Within rev-vdW-DF2, splitting of Ru(CO)5* into Ru(CO)4* and CO* on the (0001) face of ruthenium with preadsorbed oxygen at 5.0 × 10¹⁴ cm⁻² (surface cell area 1.59 nm²) (remark: this method missed its lab check on clean surfaces' barriers) is found to have a transition-state energy referenced to the vapour-phase reactant of -3.66 eV and a transition-state energy relative to that on the clean surface, both referenced to the gas phase of 0.85 eV.
the reaction NiCp(NO)* → Ni(cyclo[CCHCHCHCH])(NO)* + H* on Al/Ni-terminated NiAl(110) precovered with 3.0 (Cp) per nm² (1.64 nm² cell) was studied in r2SCAN+rVV10//rev-vdW-DF2 (remark: the same calculation in rev-vdW-DF2 missed its lab check on clean surfaces' barriers; any barrier to entering the layer is left out), where its transition-state energy referenced to the vapour-phase reactant equals -0.05 eV.
SiH3N(CH3)2(ads) → SiH2N(CH3)2(ads) + H(ads) on Si-terminated TaSi2(10-12), CH3O-precovered at 7.9 nm⁻² (surface cell area 1.53 nm²) was studied in rev-vdW-DF2 (remark: this method missed its lab check on clean surfaces' barriers; the layer has a lower arrangement that the search missed; the surface itself rearranges; counts from the reactant's rearranged layer; the top may be too high, as its layer is in a higher form than the reactant's; the search may have missed a lower arrangement of the layer; may include a further rebuilding of the surface), where its transition-state energy referenced to the vapour-phase reactant equals 0.74 eV.
CH3CH(CH3)OH* → CH3CH(CH3)O* + H* on Mo(110) precovered with 5.3 I/nm² (surface cell area 1.12 nm²) was studied in rev-vdW-DF2 (remark: this method missed its lab check on clean surfaces' barriers; any barrier to entering the layer is left out), where its transition-state energy referenced to the vapour-phase reactant equals -0.26 eV.
Within RPBE//rev-vdW-DF2, H transfer to the surface (H2O* → OH* + H*) on the Si-terminated (112) slab of tetragonal WSi2 with a preadsorbed O layer of 14.5 atoms nm⁻² (surface cell area 1.24 nm²) (remark: the layer has a lower arrangement that the search missed; the surface itself rearranges; the layer rearranges into a higher form than its reference, and a lower one may exist; may include a further rebuilding of the surface; any barrier to entering the layer is left out; only an estimate, as no saddle converged) is found to have a transition-state energy referenced to the vapour-phase reactant of 0.80 eV.
O2* → 2 O* on CO-precovered Rh(111) (9.9 CO/nm²) (surface cell area 1.01 nm²) was studied in optB88-vdW//rev-vdW-DF2 (remark: the same calculation in rev-vdW-DF2 missed its lab check on clean surfaces' barriers; any barrier to entering the layer is left out), where its transition-state energy referenced to the vapour-phase reactant equals -0.94 eV.
the reaction IrCp(CO)2* → Ir(CO)2* + (Cp)* on Ir(111) precovered with 5.6 CO per nm² (1.61 nm² cell) was studied in r2SCAN+rVV10//rev-vdW-DF2 (remark: the same calculation in rev-vdW-DF2 missed its lab check on clean surfaces' barriers), where its transition-state energy referenced to the vapour-phase reactant equals -2.56 eV and its transition-state energy relative to that on the clean surface, both referenced to the gas phase equals 1.11 eV.
Within rev-vdW-DF2, the SiH3CH3* → SiH2CH3* + H* step on Si-terminated t-MoSi2(112) at a C6H6 precoverage of 1.8 nm⁻² (surface cell area 1.65 nm²) (remark: this method missed its lab check on clean surfaces' barriers; any barrier to entering the layer is left out) is found to have a transition-state energy referenced to the vapour-phase reactant of 0.14 eV.
the reaction AlCl3* → AlCl2* + Cl* on Al-terminated γ-TiAl(110) precovered with 4.4 N(CH3)2 per nm² (surface cell area 1.37 nm²) was studied in r2SCAN+rVV10//rev-vdW-DF2 (remark: the same calculation in rev-vdW-DF2 missed its lab check on clean surfaces' barriers; the saddle has no imaginary mode on a rigid slab; the layer rearranges into a higher form than its reference, and a lower one may exist; any barrier to entering the layer is left out; the slab's lower magnetic state isn't used), where its transition-state energy referenced to the vapour-phase reactant equals -0.84 eV.
Within r2SCAN+rVV10//rev-vdW-DF2, the reaction Co(acac)2* → Co(acac)* + acac* on Si-terminated CoSi2(111) precovered with 6.1 Co per nm² (1.49 nm² cell, acac: acetylacetonate) (remark: the same calculation in rev-vdW-DF2 missed its lab check on clean surfaces' barriers; the barrier may be too high, as the path starts above the reactants' lowest state; may include the slab's own magnetism; may be bound too weakly, as this method favours another spin) is found to have a transition-state energy referenced to the vapour-phase reactant of -2.82 eV and a transition-state energy relative to that on the clean surface, both referenced to the gas phase of -1.19 eV.
Within RPBE//rev-vdW-DF2, SiH3CH3_ad → CH3_ad + SiH3_ad on Nb-precovered NbSi2(10-12) (Si-term., 16.9 Nb_ad/nm²) (surface cell area 1.53 nm²) (remark: the surface itself rearranges; the layer rearranges into a lower form than its reference; the layer is metastable; only an estimate, as no saddle converged) is found to have a transition-state energy referenced to the vapour-phase reactant of -0.97 eV.
the reaction Si2Cl6* → SiCl2SiCl3* + Cl* on Co/Si-terminated CoSi(100) precovered with 2.6 acac per nm² (1.56 nm² cell, acac: acetylacetonate) was studied in RPBE//rev-vdW-DF2 (remark: getting through the layer probably has a higher barrier), where its transition-state energy referenced to the vapour-phase reactant equals 2.43 eV.
Within RPBE//rev-vdW-DF2, the decomposition of SiH2I2* to SiH2I* + I* over silicon-terminated Mo3Si(110) with preadsorbed bromine (7.4 atoms/nm²) (surface cell area 1.35 nm²) (remark: the layer rearranges into a higher form than its reference, and a lower one may exist; any barrier to entering the layer is left out) is found to have a transition-state energy referenced to the vapour-phase reactant of 3.18 eV.
the reaction Ni(iPr-dad)2* → Ni(CH3CH(CH3)NCHCHNC(CH3)CH3)(iPr-dad)* + H* on Ni/Si-terminated NiSi(111) precovered with 1.3 N(CH3)2 per nm² (1.54 nm² cell, iPr-dad: 1,4-diisopropyl-1,4-diazabutadiene) was studied in RPBE//rev-vdW-DF2 (remark: any barrier to entering the layer is left out), where its transition-state energy referenced to the vapour-phase reactant equals 1.64 eV.
the reaction Cu(P(CH3)3)(acac)* → Cu(P(CH3)3)* + acac* on Al-terminated θ-CuAl2(001) precovered with 8.2 O per nm² (1.83 nm² cell, acac: acetylacetonate) was studied in rev-vdW-DF2 (remark: this method missed its lab check on clean surfaces' barriers; the layer has a lower arrangement that the search missed; the saddle has no imaginary mode on a rigid slab; the surface itself rearranges; counts from the reactant's rearranged layer; the search may have missed a lower arrangement of the layer; any barrier to entering the layer is left out; the saddle is mainly another motion than the bond's breaking), where its transition-state energy referenced to the vapour-phase reactant equals -3.54 eV.
Within rev-vdW-DF2, dissociation of adsorbed SiH3OC(CH3)(CHC(CH3)(O)) into acac* and SiH3* on Pt(111) (acac: acetylacetonate) (remark: this method missed its lab check; the path may rise further; it probably has a faster way to split; only an estimate, as no saddle converged; further bonds break past the saddle) is found to have a transition-state energy referenced to the vapour-phase reactant of -1.19 eV.